Calculated properties

Compound  System  Method  Remark  Shortest lattice parameter [Å]  Intermediate unit-cell length [Å]  Length of the longest cell axis [Å]  Formula unit volume V<sub>fu</sub> [Å^3]  Largest displacement magnitude u<sub>max</sub> from ideal positions [Å]
α-PbO2-type TiO2 with 1 Zn for Ti and 2 Sb for Ti in 16 formula units  lowest arrangement found, stress-free, space group C2  r2SCAN+rVV10  not checked against measurements; the α-PbO2-type cell's phonons weren't tested  4.557  4.925  5.531  31.03  0.15
α-PbO<sub>2</sub>-type TiO<sub>2</sub> with 1 B and 1 Ta both substituting for Ti per 16 formula units  relaxed to zero stress, lowest-energy configuration sampled, SG P1  r2SCAN+rVV10  not checked against measurements; the α-PbO2-type cell's phonons weren't tested  4.574  4.882  5.494  30.67  1.14
anatase TiO<sub>2</sub> co-doped with 1 Er substituting for Ti and 1 interstitial H per 16 formula units  lowest in energy of the configurations tested, no applied stress, space group Pm  r2SCAN+rVV10  not checked against measurements  3.796  3.797  9.695  34.93  0.54